PtPdTe2Se2 (space group P21/c)
functional: PET-MAD-S 1.6 (machine-learned potential)
remark: without LO-TO splitting
highest-frequency Γ mode without LO–TO splitting: 205 cm⁻¹